Task: estimate the LAK on r2SCAN geometries result for an O atom (bonded to 1 Ga and 2 Zn at 1.86 to 1.96 Å) in gallium zinc oxide (amorphous, 1 Ga per 1 Zn) (defect-free, quenched sample 8) (remark: such values missed their lab check; a learned potential made the glass).
Answer: C_Q(¹⁷O) 4.84 MHz

Task: estimate the r2SCAN-D4//ωB97X-D3(BJ) result for the gas-phase dissociative electron attachment e⁻ + SePh2 → SePh⁻ + Ph (remark: not checked against measurements).
Answer: reaction threshold energy from thermochemistry at 0 K 0.64 eV